DFT results

OH-terminated amorphous Ta₂O₅ (4.7 OH nm⁻²), reaction MoO2Br2 → MoO2Br* + Br*, 1.27 nm² cell; r2SCAN+rVV10 (remark: one patch of a glass that a learned potential made; other bonds change too; the saddle may be that of another motion; the slab has a lower form); d_TS(Mo–O) of the bond formed in the reaction: 1.94 angstrom; d_TS(Br–Ta) of the bond formed in the reaction: 2.78 angstrom; Mo–Br separation at the saddle point for the bond that breaks: 2.75 angstrom; lower bound on the imaginary frequency along the reaction coordinate at the transition state: 21 cm-1
β-Si₃N₄(0001) with 6.0 OH/nm² and 6.0 NH/nm², reaction Mo(MeCp)(CO)2(NO) → Mo(MeCp)(CO)(NO)* + CO (Mo(MeCp)(CO)2(NO) = dicarbonyl(methylcyclopentadienyl)(nitrosyl)molybdenum), 1.50 nm² cell; r2SCAN+rVV10 (remark: the slab has a lower form); d_TS(Mo–O) of the bond formed in the reaction: 2.37 angstrom; Mo–C separation at the saddle point for the bond that breaks: 2.68 angstrom; lower bound on the imaginary frequency along the reaction coordinate at the transition state: 54 cm-1
OH-terminated amorphous SiO₂ (4.1 OH nm⁻²), reaction Mo(MeCp)(CO)2(NO) → Mo(MeCp)(CO)(NO)* + CO (Mo(MeCp)(CO)2(NO) = dicarbonyl(methylcyclopentadienyl)(nitrosyl)molybdenum), 1.45 nm² cell; r2SCAN+rVV10 (remark: one patch of a glass that a learned potential made; the slab has a lower form); d_TS(Mo–O) of the bond formed in the reaction: 2.40 angstrom; Mo–C separation at the saddle point for the bond that breaks: 2.64 angstrom; lower bound on the imaginary frequency along the reaction coordinate at the transition state: 60 cm-1
Mo native oxide, modeled as a-MoO₃ with 4.1 OH/nm², reaction MoCp2H2 → MoH(C5H5)2* + H* (MoCp2H2 = bis(cyclopentadienyl)dihydridomolybdenum), 1.46 nm² cell; r2SCAN+rVV10 (remark: one patch of a glass that a learned potential made); d_TS(Mo–O) of the bond formed in the reaction: 2.01 angstrom; d_TS(H–Mo) of the bond formed in the reaction: 1.72 angstrom; Mo–H separation at the saddle point for the bond that breaks: 2.49 angstrom; lower bound on the imaginary frequency along the reaction coordinate at the transition state: 182 cm-1
bare anatase TiO2(101), reaction MoO2Cl2 → MoO2Cl* + Cl* (dissociative adsorption), 1.16 nm² cell; r2SCAN+rVV10; d(Mo–O) at the TS (bond formed): 2.01 angstrom; d(Cl–Ti) at the TS (bond formed): 2.61 angstrom; transition-state interatomic distance of the Mo–Cl bond broken in the reaction: 2.56 angstrom; ν_i(TS), lower bound: 45 cm-1
uncovered monoclinic HfO₂(1̄11), reaction MoF6 → MoF5* + F* (dissociative adsorption), 1.31 nm² cell; r2SCAN+rVV10 (remark: the saddle covers only a later part of the step); d(Mo–O) at the TS (bond formed): 2.63 angstrom; d(F–Hf) at the TS (bond formed): 2.13 angstrom; transition-state interatomic distance of the Mo–F bond broken in the reaction: 3.57 angstrom; ν_i(TS), lower bound: 82 cm-1
amorphous WO3 with 4.1 OH per nm² (a model of tungsten's native oxide), reaction MoO2Cl2 → MoO2Cl* + Cl*, 1.46 nm² cell; r2SCAN+rVV10 (remark: one patch of a glass that a learned potential made; the saddle may be that of another motion); d_TS(Mo–O) of the bond formed in the reaction: 1.87 angstrom; d_TS(Cl–W) of the bond formed in the reaction: 2.37 angstrom; Mo–Cl separation at the saddle point for the bond that breaks: 3.33 angstrom; lower bound on the imaginary frequency along the reaction coordinate at the transition state: 16 cm-1
TiN(111) with θ(O) = 1 at the next N sites and θ(H) = 1/3 on top of the O, reaction Mo(CO)6 → Mo(CO)5* + CO, 0.93 nm² cell; r2SCAN+rVV10 (remark: the saddle may be that of another motion); d_TS(Mo–O) of the bond formed in the reaction: 3.80 angstrom; Mo–C separation at the saddle point for the bond that breaks: 3.42 angstrom; lower bound on the imaginary frequency along the reaction coordinate at the transition state: 38 cm-1; ZPE contribution to the energy of the transition state measured from the separated reactants: -0.02 eV
bare Ir(111), reaction MoO2Cl2 → MoOCl2* + O* (dissociative adsorption), 1.02 nm² cell; r2SCAN+rVV10; transition-state interatomic distance of the Mo–O bond broken in the reaction: 2.34 angstrom; ν_i(TS), lower bound: 103 cm-1
bare Ru(0001), reaction MoO2Cl2 → MoOCl* + O* + Cl* (in which further bonds part too), 1.01 nm² cell; r2SCAN+rVV10 (remark: the saddle may be that of another motion); Mo–O separation at the saddle point for the bond that breaks: 3.03 angstrom; lower bound on the imaginary frequency along the reaction coordinate at the transition state: 56 cm-1
hydroxylated monoclinic ZrO2(-111), with 4.5 bridging OH per nm², reaction Mo(CO)6 → Mo(CO)5* + CO, 1.33 nm² cell; r2SCAN+rVV10; d_TS(Mo–O) of the bond formed in the reaction: 2.84 angstrom; Mo–C separation at the saddle point for the bond that breaks: 2.60 angstrom; lower bound on the imaginary frequency along the reaction coordinate at the transition state: 149 cm-1; ZPE contribution to the energy of the transition state measured from the separated reactants: -0.01 eV
w-CoO(0001) with a bridging OH density of 5.7 × 10¹⁴ cm⁻² (Co native oxide model), reaction MoF6 → MoF5* + F*, 1.40 nm² cell; r2SCAN+rVV10 (remark: other bonds change too; the saddle may be that of another motion); d_TS(Mo–O) of the bond formed in the reaction: 1.75 angstrom; d_TS(F–Co) of the bond formed in the reaction: 1.87 angstrom; Mo–F separation at the saddle point for the bond that breaks: 3.28 angstrom; lower bound on the imaginary frequency along the reaction coordinate at the transition state: 31 cm-1; ZPE contribution to the energy of the transition state measured from the separated reactants: 0.03 eV
OH-terminated amorphous Al₂O₃ (7.2 OH nm⁻²), reaction Mo(MeCp)(CO)2(NO) → Mo(MeCp)(CO)(NO)* + CO (Mo(MeCp)(CO)2(NO) = dicarbonyl(methylcyclopentadienyl)(nitrosyl)molybdenum), 1.11 nm² cell; r2SCAN+rVV10 (remark: one patch of a glass that a learned potential made; the slab has a lower form); d_TS(Mo–O) of the bond formed in the reaction: 2.17 angstrom; Mo–C separation at the saddle point for the bond that breaks: 2.54 angstrom; lower bound on the imaginary frequency along the reaction coordinate at the transition state: 228 cm-1; ZPE contribution to the energy of the transition state measured from the separated reactants: 0.01 eV